Computed values

At the HSE06 level, the vacancy–N complex (Vac_{Ga}–N_{O}) in β-gallium sesquioxide (space group C2/m, monoclinic) (Ga site with 4 O neighbours at a mean 1.84 Å and O site with 3 Ga neighbours at a mean 1.87 Å, magnetic moment 0 μ_B at q = +2 and 1 μ_B at q = +1) (remark: one charge is never the lowest (negative U); the same atoms are lower as another defect; it has rearranged away from the named sites; such energies were too low in their lab check) shows a vertical photoionization energy (electron release from charge +1) of 3.23 eV.
According to r²SCAN+rVV10, Re_3/hydroxylated α-Al2O3(0001) with 15.3 μ-OH per nm² (adsorption only, no surface reaction) (remark: this method missed its lab check; may include a change of the surface itself; the flat form isn't level) has an energy of the heaped or upright form less the flat-lying form of -0.83 eV.
According to BEEF-vdW + harmonic transition-state theory on rescaled rev-vdW-DF2 geometries and vibrations, N out-diffusion at the Ni/Si-terminated NiSi(010) surface (axes b < a < c, weakest-bound atom of a 5.2 N atoms/nm² adlayer (3 per cell), rest left on the surface, from its most stable site within 2.15 Å below the surface to its most stable surface site) (remark: not checked against measurements) has a log10 of the rate constant in s⁻¹ (200 °C) of 11.5, a log10 of the rate constant in s⁻¹ (300 °C) of 11.8 and a log10 of the rate constant in s⁻¹ (400 °C) of 12.0.
At the PBEsol on rescaled r²SCAN geometries level, Ar_{i} diffusion in IrAl (space group Pm-3m, cubic) (remark: not checked against measurements; the real crystal is probably full of vacancies, unlike this ideal one; the small cell strains the interstitial, raising its energy; the small cell strains the saddle, raising its energy) shows a migration barrier for diffusion in three dimensions (without zero-point energy) of 0.40 eV and a migration barrier for diffusion in three dimensions (with zero-point energy from r2SCAN) of 0.38 eV.
At the r²SCAN+rVV10 level, wurtzite AlN alloyed with Mg and Ti at 16.7% and 16.7% of the cation sites, respectively ((0001)-oriented film at 0% epitaxial strain, biaxial, one Al32Mg8Ti8N48 special quasirandom structure, uniform switching through the hexagonal layered (h-BN-type) phase) (remark: this method missed its lab check; real films switch at far lower fields) shows an intrinsic coercive field from the path's steepest slope (forward) of 24.8 MV/cm and an intrinsic coercive field from the path's steepest slope (backward) of 24.2 MV/cm.
According to BEEF-vdW on rescaled rev-vdW-DF2 geometries, N out-diffusion at Al-terminated NiAl(100) (1.5 N atoms/nm², from the lowest-energy site at a depth of 2.15–4.3 Å to the lowest-energy site within 2.15 Å below the surface) (remark: not checked against measurements; run without spin, though it may be magnetic) has an overall barrier (without zero-point energy) of 0.32 eV.
According to binary-encounter-Bethe (BEB) theory on G0W0 levels//ωB97X-D3(BJ), gaseous Sc(OMe)3 (name: trimethoxoscandium) (remark: not checked against measurements) has a peak total electron-impact ionization cross section of 18.9 Å² and an electron energy at the peak of the ionization cross section of 81 eV.
According to HSE06-D3//r²SCAN+rVV10, B2H6 on a Ge(100)-(2×1) slab whose dimers each hold one OH and one H, with all OH on the same side of the row (intact molecule, surface coverage 0.78 nm^-2) (remark: not checked against measurements) has an adsorption energy (negative if bound) of -0.34 eV.
According to RPBE, Mo at the Σ = 9 (221)[1-10] symmetric tilt grain boundary in fcc Ir (number of solute atoms per unit GB area = 1.13 nm⁻²) (remark: the same calculation in r2SCAN missed its lab check) has a segregation energy from its most stable site in bulk Ir (negative if bound) (most stable site) of -0.18 eV.
According to LAK on r²SCAN geometries, α-Ga2O3 (R-3c) with Ti at 6.25% of the Ga positions and a dopant density of 2.6 × 10²¹ /cm³ (periodic array of neutral dopants, undoped r2SCAN lattice, site symmetry 1, no SOC) (remark: not checked against measurements; another form is close in energy, and other methods may prefer it) has a shift of the valence band edge on doping (aligned at the host's cores) of -0.042 eV, a spectral weight kept by the valence band edge of 95 %, a share of the valence band edge on Ti of 0.4 %, a spin splitting of the valence band edge (minority minus majority) of 0.006 eV, a shift of the conduction band edge on doping (aligned at the host's cores) of 0.215 eV and a spectral weight kept by the conduction band edge of 94 %.
At the HSE06 on r²SCAN geometries level, substitutionally Ga-doped MgZnO2 (Pmc21, 6.25% of Mg sites, 1.3×10²¹ cm⁻³) (periodically doped ordered alloy, neutral impurities, r2SCAN cell parameters from before doping, excluding SOC) (remark: this method missed its lab check) shows a Fermi level above the valence band edge of 4.709 eV, a rise of the absorption edge of 0.879 eV, an optical effective mass of the electrons of 0.477 m_e and a unscreened plasma energy of 1.96 eV.
According to PBEsol, the band of the antisymmetric C-H stretch of CH3 bonded to Si (3 modes per cell) at the reacting site after the step SiMe2(NMe2)2 → SiMe2(NMe2)* + NMe2* on pristine m-HfO2(-111) surface (computational cell 1.3 nm² in area) (remark: the product may have lower forms) has a mean length of the stretching bonds of 1.103 Å.
At the r²SCAN+rVV10 level, the reaction 1/2 H2(g) → H(surface) on initially clean GaAs(110) after adsorption of 4.4 H atoms per nm² (periodic surface cell, 1.35 nm² in area) (remark: this method missed its lab check on metals) shows a mean reaction energy (from zero up to this coverage) of -0.16 eV and a mean reaction energy (from 3.0 per nm² up to this coverage) of -0.24 eV.
At the PBEsol level, a single Mn adatom at an A step (with a square microfacet) of Mg(0001) (remark: the same calculation in r2SCAN+rVV10 missed its lab check on barriers; the adatom is metastable, as it's lower once it enters or rearranges the surface) shows a hopping barrier on the upper terrace of 0.020 eV, a hopping barrier along the step's foot of 0.365 eV, a barrier for descending the step by a hop, from its upper edge of 0.255 eV, a Ehrlich-Schwoebel barrier by a hop (descent saddle less terrace saddle) of 0.260 eV, a barrier for descending the step by exchange, from its upper edge of 0.005 eV and a Ehrlich-Schwoebel barrier by exchange (descent saddle less terrace saddle) of 0.009 eV.
At the PBEsol on rescaled r²SCAN geometries level, Cl_{i} diffusion in Ni2Al3 (space group P-3m1, trigonal) (remark: not checked against measurements; the lowest interstitial has a host atom off its site, which may take a high barrier to reach; in the undisturbed crystal it would dissolve less, bind to vacancies much more strongly and perhaps move faster; the barrier for three-dimensional diffusion is at rougher settings; one hop wasn't confirmed by a DFT saddle, so a barrier may be higher; reaching this path from the most stable site may cost more) shows a migration barrier for diffusion in three dimensions (without zero-point energy) of 3.09 eV and a migration barrier for diffusion in three dimensions (with zero-point energy from r2SCAN) of 3.07 eV.
According to r²SCAN+rVV10, the band of the In-O stretch of O bonded to In and Mo (2 modes per cell) at the reacting site after the step MoO2Cl2 → MoO2Cl* + Cl* on clean bixbyite-type In2O3(111) surface (computational cell 1.8 nm² in area) (remark: such values missed their lab check in r2SCAN+rVV10; other bonds also changed, which the equation doesn't show; noisy force constants; the product may have lower forms; less sure, as it couples to atoms that were held) has a harmonic wavenumber (intensity-weighted mean) of 353 cm-1.
According to HSE06 ΔSCF on r²SCAN geometries, the Sn–Ca complex (Sn_{Ga}–Ca_{Ga}) in hexagonal gallium mononitride (charge 0, atom: Ca with 4 N at 2.21 to 2.26 Å, part of the defect) (remark: such values missed their lab check, which had only other elements) has a core-level Ca 2p binding-energy shift (relative to Ca on Ga's site at charge -1) of 0.41 eV.
At the PBE0-D3(BJ)//ωB97X-D3(BJ) level, the gas-phase protolysis VCl4 + (CH3)2NNH2 → V(CH3N(CH3)NH)Cl3 + HCl (remark: the same calculation in ωB97M-V missed its lab check on activation energies) shows an activation enthalpy at 298 K (from separated reactants, doublet path) of -30.3 kJ/mol.
At the r²SCAN level, polar orthorhombic (Pca21) Hf0.5Zr0.5O2 with Sr on 3.12% of the cation sites and Ta on 6.25% of the cation sites (stress-free, one quasi-random Zr15Hf14Ta2SrO64 cell, uniform polarization reversal through the tetragonal structure) (remark: not checked against measurements) shows a switching barrier of 50.8 meV per formula unit, an energy of the reversed state relative to the start, with the dopants left in place of -6.3 meV per formula unit and a spontaneous polarization (half the charge switched along c) of 51.7 μC/cm².
At the r²SCAN ΔSCF level, a Ga atom (neighbours O at 1.83, 1.96, 2.05 and 2.07 Å; H at 1.68 Å; nearest metal Ga at 2.94 Å; 1.68 Å from the defect) at an O vacancy holding two H (charge 0; as two H on metals; the missing O was bonded to 1 In and 2 Ga; nearest metals Ga at 2.0 Å, Ga at 2.2 Å, In at 2.3 Å, Ga at 2.8 Å and Ga at 3.5 Å) in amorphous In-Ga-O with In:Ga = 1:2 (remark: not checked against measurements; a learned potential made the glass) shows a core-level Ga 2p binding-energy shift (relative to its element's mean in the defect-free film) of -0.06 eV.
At the optB88-vdW//rev-vdW-DF2 level, AlI3 adsorbed on Al-terminated Al3Ta(110) precovered with 8.6 CH3O per nm² (1.4 nm² cell) (remark: the same calculation in rev-vdW-DF2 missed its lab check on clean surfaces; an adsorbed state may be short-lived; the layer has a lower arrangement that the search missed) shows an adsorption energy (negative if bound) of -0.79 eV.
At the HSE06 level, Nb-site vanadium in ferroelectric lithium metaniobate (remark: less sure for a partly filled d or f shell; a charge may not be stable; the carriers may be the host's own; the host's gap is unsure; this method missed its lab check) shows a transition level above valence band (+4/+3) of 1.29 eV, a transition level below conduction band (+4/+3) of 3.84 eV, a transition level above valence band (+3/+2) of 1.29 eV and a transition level below conduction band (+3/+2) of 3.84 eV.
According to G0W0@ωB97X-D3(BJ)//ωB97X-D3(BJ), gaseous MoCl5(NiPr2) (name: pentachloro(diisopropylamido)molybdenum) (remark: not checked against measurements; spin-contaminated) has a binding energy of occupied level 31 (counted from the highest, with levels of like energy grouped) of 23.3 eV, a binding energy of occupied level 32 (counted from the highest, with levels of like energy grouped) of 24.0 eV, a binding energy of occupied level 33 (counted from the highest, with levels of like energy grouped) of 24.2 eV, a binding energy of occupied level 34 (counted from the highest, with levels of like energy grouped) of 24.4 eV, a binding energy of occupied level 35 (counted from the highest, with levels of like energy grouped) of 24.6 eV and a binding energy of occupied level 36 (counted from the highest, with levels of like energy grouped) of 25.0 eV.
At the r²SCAN level, an In atom (with a share of the trapped electrons; neighbours O at 2.16, 2.26, 2.26 and 2.37 Å; H at 2.21 Å; nearest metal In at 2.77 Å; 1.86 Å from the defect) at an O vacancy holding one H (charge -1; as H on metal; the missing O was bonded to 4 In; nearest metals In at 1.9 Å, In at 2.0 Å, In at 2.3 Å, In at 2.9 Å and Zn at 3.7 Å) in amorphous In-Zn-O with In:Zn = 5:1 (remark: a learned potential made the glass; it may ionize in a larger cell; metals trap two of the electrons, and in HSE06 such forms are almost never as stable as charge +1) shows a gain of s electrons in the atom's sphere (relative to the same atom without the defect) of 0.12.